formula & symmetry & functional & remark & mixing enthalpy with respect to P63mc MgTe and P63mc CaTe [meV/atom] \\
\hline
trigonal Ca5MgTe6 & P31m, No. 157 & optB88-vdW & doubtful: it includes the strain energy of another functional's geometry & 24.93 \\